Simulation summary

| crystal | space group | case | theory | remark | result |
|---|---|---|---|---|---|
| Sr2ZnAsP | Cmc2_1 | - | r2SCAN+rVV10 | - | vibrational Helmholtz free energy at 50 K 27 meV per atom; vibrational Helmholtz free energy at 100 K 22 meV per atom; vibrational Helmholtz free energy at 200 K 1 meV per atom; vibrational Helmholtz free energy at 298 K -32 meV per atom; vibrational Helmholtz free energy at 600 K -175 meV per atom; vibrational Helmholtz free energy at 1000 K -425 meV per atom |
| CaCu5-type YFe5 | - | - | r2SCAN | - | position of the strongest Raman peak 161 cm^-1 |
| Ruddlesden–Popper Nd2Ti2O5S2 | - | calculated at 300 K | r2SCAN | - | phonon frequency below which 50% of the heat is carried 79 cm^-1; phonon frequency below which 90% of the heat is carried 309 cm^-1 |
| CuInO(PO4) | Pnma | - | r2SCAN | - | root-mean-square displacement of phosphorus atoms along a at 298 K 0.074 angstrom; b-axis RMS displacement of P at 298 K 0.069 angstrom; rms displacement of P along c at 298 K 0.061 angstrom; root-mean-square displacement of oxygen atoms along a at 298 K 0.101 angstrom; b-axis RMS displacement of O at 298 K 0.107 angstrom; rms displacement of O along c at 298 K 0.083 angstrom |
| Ba3Hf2MoO9 | C2/m | - | r2SCAN+U and HSE06 | - | static dielectric constant 31.1 |
| CaMgGe | P-62m | electrons | r2SCAN + spin-orbit coupling | The undoped crystal's own electrons and holes change the coefficient by 10 μV/K or more up to 10¹⁸ per cm³ at 300 K, up to 10¹⁹ at 600 K and up to 10¹⁹ at 900 K, and the second set's often at heavier doping and lower temperature too. Those values hang on the gap, and on giving electrons and holes the same relaxation time. r2SCAN usually makes a gap too narrow. HSE06 gives these bands a gap of 0.24 eV | thermoelectric power at 600 K and a carrier density of 1e+18 cm⁻³ -81 uV/K; thermoelectric power at 600 K and a carrier density of 1e+19 cm⁻³ -175 uV/K; thermoelectric power at 600 K and a carrier density of 1e+20 cm⁻³ -143 uV/K; thermoelectric power at 600 K and a carrier density of 1e+21 cm⁻³ -93 uV/K |
| Cu2MgSiSe3S | Cm | - | r2SCAN | signs depend on the cell's orientation | ionic contribution to the electro-optic coefficient r42 -0.34 pm/V; ionic contribution to the electro-optic coefficient r51 0.48 pm/V; ionic contribution to the electro-optic coefficient r23 0.22 pm/V; ionic contribution to the electro-optic coefficient r13 -0.08 pm/V; ionic contribution to the electro-optic coefficient r33 0.06 pm/V; ionic contribution to the electro-optic coefficient r62 0.06 pm/V |
| cubic HgF2 | - | - | r2SCAN | - | ω_max 374 cm^-1; zone-center wavenumber νLO of the highest longitudinal mode 339 cm^-1; average phonon frequency 184 cm^-1; Debye temperature from the mean lattice vibrational frequency 353 K; largest phonon band gap 7 cm^-1; ZPE 34.3 meV per atom |
| BaLu2Te4 | Pnma | - | r2SCAN+rVV10 | without LO-TO splitting | top zone-centre optical mode 162 cm^-1 |
| C11H16N2O6Zn | P1 | free holes | r2SCAN + spin-orbit coupling | The holes are so heavy that they may hop rather than move in bands, which the calculation assumes | thermoelectric power at 900 K and a carrier density of 1e+18 cm⁻³ 782 uV/K; thermoelectric power at 900 K and a carrier density of 1e+19 cm⁻³ 583 uV/K; thermoelectric power at 900 K and a carrier density of 1e+20 cm⁻³ 385 uV/K; thermoelectric power at 900 K and a carrier density of 1e+21 cm⁻³ 185 uV/K |
| LaRh3Si2 | P6/mmm | - | r2SCAN + spin-orbit coupling | The undoped crystal's own electrons and holes change the coefficient by 10 μV/K or more up to 10²¹ per cm³ at 300 K, up to 10²¹ at 600 K and up to 10²¹ at 900 K, and the second set's often at heavier doping and lower temperature too. Those values, of which some even have their sign reversed, hang on the overlap, and on giving electrons and holes the same relaxation time | intrinsic Seebeck coefficient along the a axis at 300 K -3 uV/K; intrinsic Seebeck coefficient along the a axis at 600 K -9 uV/K; intrinsic Seebeck coefficient along the a axis at 900 K -16 uV/K; undoped thermopower at 300 K with ∇T along c 3 uV/K; undoped thermopower at 600 K with ∇T along c 3 uV/K; undoped thermopower at 900 K with ∇T along c 2 uV/K |
| Co3V2O8 | Cmc2_1 | - | r2SCAN+U and HSE06 | - | second-order elastic constant C44 56.3 GPa; second-order elastic constant C55 66.4 GPa; second-order elastic constant C66 57.1 GPa |